First-principles data

orthorhombic BaF2 in Pnma; r²SCAN; centre of the filled Ba p states -8.31 eV